[N12] IrRh4 (R-3m) (remark: doubtful: it includes the strain energy of another functional's geometry): formation energy per atom = -0.01 eV per atom